{"formula": "AsInS3", "sg": "Pnma, no. 62", "case": "V_In", "xc": "r²SCAN+rVV10 with HSE06 band edges", "remark": "further charges may be stable", "E_ZPL (hole capture, initial charge +2) [eV]": 1.22, "Franck-Condon shift dFC for capture of a hole by a center of charge +2 [eV]": 1.35}